1. SrRhSn (No. 129), uniaxial ε_[110] = +3%, ε_⊥ = 0: MACE-MPA-0 (machine-learned potential) lowest optical phonon at the zone centre (negative if imaginary) 62.73 cm⁻¹
2. Y2IrAuC (No. 123): hybrid DFT (HSE06) lowest optical phonon at the zone centre (negative if imaginary) 16.52 cm⁻¹
3. CaSiAs2 (No. 122): DFT (PBEsol) lowest optical phonon at the zone centre (negative if imaginary) 56.89 cm⁻¹
4. MgZnSn2As4 (No. 82): PET-OMat-S (machine-learned potential) lowest optical phonon at the zone centre (negative if imaginary) 56.81 cm⁻¹
5. L12 TaCo3 (Pm-3m), +1.6% biaxial strain in the (111) plane: EAM (force field) lowest optical phonon at the zone centre (negative if imaginary) 146.4 cm⁻¹
6. Cu2InGaS4 (No. 82): MACE-MPA-0 (machine-learned potential) lowest optical phonon at the zone centre (negative if imaginary) 75.68 cm⁻¹
7. Y2AsN (No. 123): HISS lowest optical phonon at the zone centre (negative if imaginary) -195.4 cm⁻¹
8. TiTa2Si2 (No. 127): DFT (PBEsol) lowest optical phonon at the zone centre (negative if imaginary) 99.40 cm⁻¹, resistivity from phonons at 300 K (in the basal plane) 28.56 μΩ cm, resistivity from phonons at 300 K (along c) 21.20 μΩ cm, electron-phonon coupling constant λ 0.160, electrons' mean free path at 300 K 12.54 nm
9. In4SSe3Te2 (No. 160): rVV10 lowest optical phonon at the zone centre (negative if imaginary) -55.25 cm⁻¹
10. B-Ta2O5: DFT (PBEsol) lowest optical phonon at the zone centre (negative if imaginary) 82.26 cm⁻¹, mean electronic relative permittivity 5.664, long-wavelength refractive index (mean over directions) 2.380; vs measured: Ta2O5 (phase not stated): electronic permittivity = 4.84 (from refractive index squared), refractive index = 2.27 (at 488 nm)
11. ferroelectric LiTaO3 (R3c): DFT (r2SCAN) lowest optical phonon at the zone centre (negative if imaginary) 144.8 cm⁻¹, mean lattice thermal conductivity at 300 K 6.666 W/(m K), lattice thermal conductivity across the c axis at 300 K 5.828 W/(m K), lattice thermal conductivity along the c axis at 300 K 8.343 W/(m K), mean lattice thermal conductivity at 300 K with a single isotope of each element 6.679 W/(m K); vs measured: thermal conductivity = 4.4 W/(m K) (298 K), thermal conductivity = 4.2 W/(m K) (single crystal)
12. antifluorite Mg2Si, +3% equibiaxial strain in (110), other strain components zero: PBEsol+D3(BJ) lowest optical phonon at the zone centre (negative if imaginary) 241.6 cm⁻¹
13. GeS2 (P63mc), on the lattice of TiS2: r2SCAN+D3(BJ) lowest optical phonon at the zone centre (negative if imaginary) 32.88 cm⁻¹
14. Fe2P2O7 (No. 12): DFT (PBEsol) lowest optical phonon at the zone centre (negative if imaginary) 54.44 cm⁻¹
15. Ga3In2P4Sb (No. 8), at the lattice parameters of Ga3In2As4Sb: DFT (r2SCAN) lowest optical phonon at the zone centre (negative if imaginary) 60.11 cm⁻¹
16. Pd4Se (No. 114), +2.4% [001] uniaxial strain: DFT (r2SCAN) lowest optical phonon at the zone centre (negative if imaginary) 65.96 cm⁻¹